First-principles data

Calculations on gaseous SnCl4(PH3)⁻ (doublet, in loosely held pieces, anion of: tetrachloro(phosphine)tin) with ωB97X-D3(BJ) yield a Hirshfeld charge on the Sn atom of 0.34 e, a least positive Hirshfeld charge on one Cl atom of -0.36 e, a most positive Hirshfeld charge on one Cl atom of -0.30 e, a Hirshfeld spin population on the Sn atom of 0.40, a lowest Hirshfeld spin population on one Cl atom of 0.08 and a highest Hirshfeld spin population on one Cl atom of 0.22.